- N replacing O near the interface of SiO2 on the polar Al0.25Ga0.75N surfaces, 1.1 Å into amorphous SiO2 from interface 1 (metal-polar Al0.25Ga0.75N(0001)/SiO2), site bonded to 1 Al and 1 Si: HSE06 hybrid DFT (remark: one site in one model) net spin moment (charge state 0) 1 μB, length of the N atom's shortest bond, to Si (charge state 0) 1.705 Å, intrinsic atomic orbital (IAO) charge of the N atom (charge state 0) -0.79 e, largest Hirshfeld spin of one atom, on N (charge state 0) 0.75 μB